First-principles data

Compound  Symmetry  Case  Theory  Result
Al2AsN  Cm  (010) biaxial strain, ε = +0.5%  r2SCAN  a 12.96 Å; b-axis lattice constant 3.548 Å; c 6.148 Å; crystal density 3.771 g/cm3; average distance from each atom to its closest neighbor 2.055 Å; minimum distance from N to its nearest neighbors 1.890 Å
BaCa2F6  P-3m1  (0001) biaxial strain, ε = +0.8%  PET-OMAD-S+D3(BJ) (machine-learned potential)  E_strain 0.652 meV per atom; mean in-plane stress σ∥ (positive = tensile) 0.869 GPa
Hf3NbO8  P-4m2  -  LDA  average volume per atom 10 Å³ per atom
InGaAlN3  Cc  -  PBEsol  CBM effective mass 0.16 m_e